Computed values

Q: What does LC-ωPBE-D3(BJ)/SMD//B3LYP-D4 give for the wet-chemical oxidation by H2SO5 of the Si-C bond of Si(OH)F2-CH2SiH3, a molecular cluster representing SiC or SiCO, in water (1 mol dm⁻³ preassociated etchant, 3 further water molecules treated explicitly, oxidation in more than one elementary step) (remark: this method missed its lab check; the change with temperature is unreliable)?
A: The log10 of the Eyring rate per bond in s⁻¹ (80 °C, 1 mol/L of preassociated etchant) is -11.0 and the log10 of the Eyring rate per bond in s⁻¹ (130 °C, 1 mol/L of preassociated etchant) is -9.1.

Task: estimate the r2SCAN result for a Zn atom (bonded to 3 O; to 4 O without the defect; 1.84 Å from the defect) at an O vacancy with one H 3.9 Å away (charge -1; as H on metal; the missing O was bonded to 3 Ga; the metals nearest to the vacant site are Ga at 1.3 Å, Ga at 1.5 Å, Zn at 1.8 Å, Zn at 3.2 Å and Zn at 3.3 Å) in amorphous Ga-Zn oxide (Ga:Zn = 1:1) (remark: such values missed their lab check; a learned potential made the glass; metals trap two of the electrons).
Answer: quadrupole coupling C_Q of ⁶⁷Zn 22.3 MHz and field-gradient asymmetry η 0.23

Task: estimate the rev-vdW-DF2 result for the band of the bend of NH bonded to two Si (the lower in wavenumber of 2 such; one mode per cell) at the reacting site after the step N-H* + SiMe3(NMe2) → N-SiMe3* + HNMe2 on Si(100)-(2×1), with one NH2 and one H on each dimer, and every NH2 on the same side of the row (1.2 nm² cell) (remark: the product may have lower forms).
Answer: harmonic wavenumber 547 cm-1

Task: estimate the r2SCAN+rVV10 result for an isolated Co adatom on Al(111) whose top layer contains Pt at a fraction of 1/4 (remark: a lower site may have been missed; functionals disagree on its spin; the added element's arrangement is assumed).
Answer: distance to the nearest Al atom (at the easiest hop's saddle) 2.27 Å, height above the clean surface's outermost atom (at the easiest hop's saddle) 1.52 Å and magnitude of its Hirshfeld spin moment (at the easiest hop's saddle) 1.71 μB

Task: estimate the r2SCAN+rVV10 result for initially bare GaN(10-10), after adsorbing 2.0 HBr per nm² (0.99 nm² cell).
Answer: mean Bader charge (added Br bonded to 1 Ga) -0.58 e and mean Br-Ga bond length (added Br bonded to 1 Ga) 2.327 Å

Q: What does ωB97M-V//ωB97X-D3(BJ) give for the prereaction complex for the ligand exchange WH(O)2Cl(g) + AlH3(g) → WH2(O)2(g) + AlH2Cl(g) (2S+1 = 1) (remark: not checked against measurements)?
A: The enthalpy at 298 K relative to the separated reactants is -114.1 kJ/mol.

Task: estimate the rev-vdW-DF2 result for the band of the O-H stretch of hydrogen-bonded OH bonded to Si (the higher in wavenumber of 2 such; one mode per cell) at the reacting site before the step O-H* + SiMe3(NC4H8) → O-SiMe2(NC4H8)* + CH4 on amorphous SiO2 with 4.1 OH per nm² (1.5 nm² cell) (remark: one small patch, and a learned potential made the glass).
Answer: mean length of the stretching bonds 0.985 Å

Q: What does r2SCAN give for a Ti atom occupying a Si lattice site (TiSi) in orthorhombic Ni2Si [Pnma] (rich limits from the elemental reference phases or the onset of spontaneous vacancy formation, neglecting secondary compound phases) (remark: not checked against measurements)?
A: The solution energy (Ni-rich, Ti from bulk Ti) is -1.07 eV and the solution energy (Si-rich, Ti from bulk Ti) is 0.51 eV.

Task: estimate the r2SCAN with half a core hole result for an O atom (of a hydroxyl; neighbours Zn at 2.17 Å (which has 5 O), In at 2.19 Å (5 O), In at 2.34 Å (6 O); H at 0.969 Å; 0.97 Å from the defect) at interstitial H (charge +1; as a hydroxyl; nearest metals Zn at 2.5 Å, In at 2.6 Å, In at 2.6 Å, In at 3.0 Å and Zn at 3.2 Å) in amorphous indium-zinc oxide (5:1 In:Zn) (broadened by 1 eV, energy scale aligned to the experimental peak of ZnO) (remark: such values missed their lab check; a learned potential made the glass).
Answer: onset of the O K-edge absorption (where the cross-section reaches 0.25 Mb) 533.43 eV, centroid of the O K-edge absorption (over 528 to 548 eV) 539.44 eV, peak energy of the O K-edge absorption (1st of 2 peaks) 536.6 eV and peak energy of the O K-edge absorption (2nd of 2 peaks) 540.9 eV

Task: estimate the r2SCAN result for an O atom (bonded to 2 In and 2 Ga; 3.28 Å from the defect) at an O vacancy (charge 0; the missing O was bonded to 1 In and 2 Zn; nearest metals Zn at 1.8 Å, In at 1.8 Å, Zn at 1.8 Å, In at 3.4 Å and In at 3.4 Å) in amorphous In-Ga-Zn oxide (In:Ga:Zn = 1:3:2) (remark: not checked against measurements; a learned potential made the glass; with the core hole its sign may differ).
Answer: initial-state O 1s binding-energy shift (relative to its element's mean in the defect-free film) 0.45 eV and initial-state O 1s binding-energy shift (relative to the same atom without the defect) -0.12 eV

Q: What does DD-RSH-CAM give for interstitial Si (Si_i) in rhombohedral Bi2Te3 (remark: a lower state may be missing; this method missed its lab check)?
A: The lowest stable charge is 0.00 e.

Q: What does PBEsol give for randomly distributed substitutional Zn on Si sites in orthorhombic NiSi [Pnma] (Si-site fraction 12%, overall site fraction 6.2/100) (remark: a cell changed shape, which a film might not allow)?
A: The density of states at the Fermi level is 0.25 states/(eV atom).